DFT results

* ordered Si$_{0.125}$Ge$_{0.875}$ (No. 115), under uniaxial strain of -1% in the [110] direction: PBEsol (remark: without LO-TO splitting) top zone-centre optical mode 391 cm⁻¹
* D022-TiGa$_{3}$: PET-OMAD-S (machine-learned potential) (remark: without LO-TO splitting) top zone-centre optical mode 266 cm⁻¹